| formula | symmetry | system | method | remark | result |
|---|---|---|---|---|---|
| surface-hydroxylated m-ZrO$_2$($\bar{1}$11) (4.5 OH_br/nm²) | - | C atom (bonded to 3 H and N; one of 2 alike) of intact adsorbed HNMe2, surface concentration Γ = 0.75 nm⁻² | r2SCAN on r2SCAN+rVV10 geometries | - | C Bader charge (ground state) 0.26 e; Bader atomic charge q(C) in the core-hole final state, hole charge counted -0.81 e; number of electrons gained by the adsorbate on core-hole formation from Bader analysis, which overestimates the charge transfer 0.12; highest minus lowest initial-state C 1s core-level shift (CLS) among like atoms 0.06 eV |
| wurtzite AlN | P63mc | Be on Al's site next to Mg on Al's site, charge -1, spin 1/2, about Cs symmetry, nucleus: Mg with 4 N at 1.98 to 2.20 Å, part of the defect, 2.2 Å from the atom with the most spin | PBEsol on HSE06 geometries | the isotropic part lacks core polarization | ²⁵Mg Fermi contact term a$_{iso}$ 3.07 MHz; anisotropic ²⁵Mg hyperfine coupling constant b (A∥ = a + 2b) -1.71 MHz |
| reaction CHCHC* → CHC* + CH* on Ru/Si-terminated CsCl-type RuSi(110) precovered with 14.4 Si per nm² | - | periodic surface cell of 0.97 square nanometres | harmonic transition-state theory on r2SCAN+rVV10//rev-vdW-DF2 | the same calculation in rev-vdW-DF2 missed its lab check on clean surfaces' barriers; the barrier may be far too high, as the path may not begin at the reactant's lowest pose; the surface itself rearranges | log10(k$_f$/s⁻¹) at 200 °C -9.5; log10(k$_f$/s⁻¹) at 300 °C -5.6; log10(k$_f$/s⁻¹) at 400 °C -2.8 |
| otherwise H-covered Al$_{0.5}$Ga$_{0.5}$N(0001) surface | - | reaction NH2* + H* → NH3(g) (recombinative desorption) at two neighbouring top atoms (Ga-NH2 and Ga-H), H atop 3 of 4 outermost atoms, 1.02 nm² lateral cell | HSE06-D3(BJ)//r2SCAN+rVV10 | r2SCAN+rVV10 missed its lab check on barriers; one random arrangement of the alloy; the surface rearranged as it relaxed | activation barrier from the start of the path 1.92 eV; transition-state energy relative to the adsorbed products 0.56 eV; overall energy barrier including desorption (largest rise from any state to a subsequent one) 3.29 eV |